Calculated properties

crystal & system & method & remark & C 1s BE shift vs. the C bonded to C, O and 2 H in ethanol vapour [eV] \\
\hline
bare non-crystalline HfO$_2$ & C atom (bonded to 2 H, O and C) of intact adsorbed EtOH, areal coverage of 0.84 per square nanometer & HSE06 ΔSCF on r²SCAN+rVV10 geometries & not checked against measurements; one small patch, and a learned potential made the glass; at best metastable, as a reacted form is lower & -0.37 \\